Calculations on NiAs-type BaO (P63/mmc) (-2.4% biaxial strain in the (11-20) plane) with revM06 yield a strong-absorption onset (α = 10 μm⁻¹) of 6.266 eV, an optical reflectivity at a wavelength of 589 nm of 9.896 %, a real refractive index (589 nm) of 1.918, a 589 nm extinction coefficient of 0.000, a real refractive index (193 nm) of 2.363 and a 193 nm extinction coefficient of 0.165. Measurements on unstrained BaO (rock-salt, Fm-3m) find a refractive index of 1.98 (at 589 nm).